| formula | space group | case | method | remark | result |
|---|---|---|---|---|---|
| the gas-phase abstraction Ir(EtCp)(CO)2 + H → Ir(cyclo[C(CH2CH2)CHCHCHCH])(CO)2 + H2 | - | - | r²SCAN-D4//ωB97X-D3(BJ) | the same calculation in ωB97M-V missed its lab check on activation energies | enthalpy of the doublet transition state relative to the separated reactants at 298 K 9.0 kJ mol⁻¹ |
| gas-phase dissociative electron attachment e⁻ + BMe2Ph → BMePh + CH3⁻ | - | - | PBE0-D3(BJ)//ωB97X-D3(BJ) | not checked against measurements | minimum energy thermochemically required for the reaction at 0 K 4.37 eV |
| reaction Ru(PhEt)(chd)* → Ru(cyclo[CH2CHCHCHCHCH])(PhEt)* + H* on Ru(10-15) | - | PhEt: ethylbenzene, chd: 1,3-cyclohexadiene | harmonic transition-state theory on r²SCAN+rVV10//rev-vdW-DF2 | the same calculation in rev-vdW-DF2 missed its lab check on barriers; an adsorbate's ring lies on the surface, and has nearly left its metal | log10 of the reverse rate coefficient in s⁻¹ per surface site at 300 °C, for unit coverages of the reacting species 5.3 |
| dissociation of adsorbed HCOOH into adsorbed HCOO and H on the Ir(111) surface precovered with 1.9 MeCp ligands per nm² | - | slab area 1.61 × 10⁻¹⁴ cm² per cell | harmonic transition-state theory on rev-vdW-DF2 | this method missed its lab check on clean surfaces' barriers; any barrier to entering the layer is left out | log10(s_r) at 300 °C, with s_r the reactive sticking coefficient without blocking by the layer 0.0 |
| 4H-SiC | - | complex of a Mg-for-Si substitution and a Ga-for-Si substitution, most favourable atomic arrangement for each defect charge | r2SCAN meta-GGA | not checked against measurements | P_min (q = 0), lowest principal value of the elastic dipole tensor P_ij (P > 0 for expansion) 12.9 eV; median of the three elastic dipole tensor eigenvalues for the defect with charge 0 (positive when the crystal tends to expand) 17.6 eV; P_1 in the 0 charge state (elastic dipole principal values ordered P_1 ≥ P_2 ≥ P_3, positive for dilatation of the crystal) 18.6 eV |
| TiB₂ | P6/mmm | F hopping between interstitial positions, fast-diffusion direction, parallel to the (001) plane | RPBE + harmonic transition-state theory on rescaled r²SCAN geometries and vibrations | not checked against measurements; most of the impurity would be trapped at vacancies, so a measured diffusivity would be lower | log₁₀ D (D in m²/s) at 100 °C -21.2; log₁₀ D (D in m²/s) at 400 °C -14.6; log₁₀ D (D in m²/s) at 800 °C -11.5; diffusion activation energy Q (from the slope of the Arrhenius plot at 400 °C) 1.10 eV; log₁₀[D₀/(m² s⁻¹)] at 400 °C -6.3 |
| α-cristobalite SiO₂(101) with a surface Cl concentration of 4.9 × 10¹⁴ atoms/cm² | - | etch step (*O)SiCl3 + HCl(g) + H2O(g) → *OH + H2O(g) + SiCl4(g) (HCl breaking the last Si-O back bond, with H2O as the proton's relay; once the site has reacted with 2 HCl), simulation box with 1.63 nm² in-plane area | r²SCAN+rVV10 | - | dipole moment change Δμ_z per cell (z pointing out of the surface, after minus before the step, any volatile product removed) -0.08 e Å |
| bulk GaP (F-43m) in which 3.12% of the phosphorus sites are occupied by silicon (impurity density 7.7×10²⁰ cm⁻³) | - | regularly spaced neutral dopants, constrained to the pristine r2SCAN cell, no SO coupling | r2SCAN meta-GGA | not checked against measurements | ε_v − ε_F 0.196 eV; conduction band edge energy measured from the Fermi level 1.926 eV |
| a-InGaO (In:Ga = 1:2) | - | In atom (bonded to 6 O; to 7 O without the defect; 2.32 Å from the defect) at an O vacancy (charge 0; the missing O was bonded to 3 In and 1 Ga; nearest metals In at 1.7 Å, Ga at 2.1 Å, In at 2.3 Å, In at 2.4 Å and Ga at 3.0 Å) | r2SCAN meta-GGA | not checked against measurements; a learned potential made the glass; with the core hole its sign may differ | In 1s BE shift (initial state only) vs. mean In BE of the defect-free film 0.22 eV; In 1s BE shift (initial state only, same atom, defective minus pristine) 0.23 eV |
| bare Co(0001) slab | - | surface Co atom (bonded to H and 9 Co, and to C of the adsorbate; level with the adsorbate-free surface's top heavy atom; one of 2 alike) beside intact adsorbed MgCp2, coverage 1.19 × 10¹⁴ cm⁻² | r²SCAN on r²SCAN+rVV10 geometries | partly dissociated, with a bond stretched by over 18%; at best metastable, as a reacted form is lower | net Bader charge of the cobalt atom in the ground state 0.03 e; Co Bader charge (core-hole state, incl. hole charge) -0.06 e; local spin moment m_s(Co) in the ground state 1.77 Bohr magnetons; spin magnetic moment localised on the cobalt site with the core-level vacancy present 0.49 Bohr magnetons |
| CoSi₂ | Fm-3m | cleavage through a sheet of interstitial O in the (111) plane, fluorite (C1) structure, 2.05 O atoms/nm², i.e. 1 per 4 primitive cells of the cleavage plane, no net charge in the cell, fracture between atomic planes separated by 1.53 Å, both surfaces terminated by Si | r2SCAN meta-GGA | not checked against measurements | change in rigid work of separation per O atom relative to the pure crystal 0.07 eV; ideal cleavage strength (rigid separation) 30.8 GPa; relative change in peak traction with respect to the pure crystal 0.2 % |
| ordered Mg₀.₇₅Cd₀.₂₅Te | P-43m | H-for-Te substitution, ordered phase of the alloy | G0W0@r²SCAN + r²SCAN+rVV10 relaxation energies | spin-orbit coupling matters here, and is left out; the host's gap may be too narrow; not converged with the cell's size; not checked against measurements | (+1/-1) thermodynamic transition level above the valence band edge 2.21 eV |